Simulation summary

At the r²SCAN level, antimony replacing tellurium (Sb(Te)) (next to 2 Nb and 1 V) in a sheet of VNb3Te8 (12.5% Sb) (remark: not the ground state; doubtful) shows a work function Φ of 4.9 eV.

According to r²SCAN, the (110) Co2TiSi surface (space group Fm-3m, No. 225) (8.0 Å film) has a work function Φ of 4.4 eV.

At the LDA level, the (110) GaGe2Sb surface (space group I-42d, No. 122) (6.3 Å film) (remark: doubtful) shows a work function Φ of 4.7 eV.

According to HSE, the (11-20) surface of Sc2TeSe (space group P-6m2) (5.8 Å film) has a work function Φ of 3.1 eV.

At the GGA-PBEsol level, the (110) AlZr4 surface (space group I4/m, No. 87) (9.9 Å film) shows a work function Φ of 3.4 eV.

At the HSE level, the (100) Zn5Ag4 surface (space group I4/mmm, No. 139) (4.1 Å film) shows a work function Φ of 3.8 eV.

According to HSE, the (110) surface of ZrAg5 (space group P4/mmm) (4.1 Å film) has a work function Φ of 3.9 eV.

At the GGA-PBEsol level, a (110) film of CoPtCuAl5 (about 8 Å thick, with Ti for the outermost Al) shows a work function Φ of 4.3 eV.

At the GGA-PBEsol level, the (101) Rh2BaB2 surface (space group I4/mmm, No. 139) (11.0 Å film) shows a work function Φ of 4.0 eV.

At the HSE12s level, the (100) Cu5Pd7 surface (space group C2/m, No. 12) (7.2 Å film) (remark: doubtful: the cells may differ in a second way, such as a distortion that only some of them made, so their differences needn't come from the stated change) shows a work function Φ of 4.8 eV.

According to HSE, the (110) surface of NbW3Mo2 (space group Imma) (6.1 Å film) has a work function Φ of 3.9 eV.

According to GGA-PBEsol, the (10-11) RuKO3 surface (space group R-3m, No. 166) (4.5 Å film) has a work function Φ of 2.9 eV.

According to SOGGA, a film, in (10-10) orientation, of Pt2Fe (about 13 Å thick) has a work function Φ of 5.1 eV.

At the r2SCAN+SOC level, the (10-10) AlYMg surface (space group P6_3/mmc, No. 194) (17.4 Å film) shows a work function Φ of 3.6 eV.

At the LDA level, the (100) MnSrSi surface (space group P4/nmm, No. 129) (5.9 Å film) shows a work function Φ of 3.0 eV.

According to GGA-PBEsol, the (110) AlZnY4 surface (space group P4/mmm, No. 123) (9.9 Å film) has a work function Φ of 3.3 eV.

At the HSEsol level, the (001) La3PAs2 surface (space group Immm, No. 71) (19.3 Å film) (remark: doubtful: this k-mesh is coarse for a metal) shows a work function Φ of 3.6 eV.

According to optB88-vdW, the (010) surface of Ca3Ir2Ge4 (space group C2/m) (4.3 Å film) has a work function Φ of 3.9 eV.

At the r²SCAN level, the (11-20) ZnRh2Ba surface (space group R3m, No. 160) (6.6 Å film) shows a work function Φ of 3.1 eV.

At the GGA-PBEsol level, a film, in (10-10) orientation, of Sn2Ca (about 12 Å thick) (remark: doubtful) shows a work function Φ of 4.4 eV.

According to HSE, the (100) surface of NiAgCu5 (space group I4mm) (6.6 Å film) (remark: doubtful) has a work function Φ of 4.2 eV.

At the HSE level, the (110) Au2NiMo surface (space group P4mm, No. 99) (5.8 Å film) shows a work function Φ of 4.6 eV.

According to SG4, the (001) ZnNi2Y surface (space group Pmma, No. 51) (6.5 Å film) has a work function Φ of 3.4 eV.

At the r2SCAN+rVV10 level, the (110) Ni5Ir4 surface (space group I4/mmm, No. 139) (11.0 Å film) shows a work function Φ of 5.3 eV.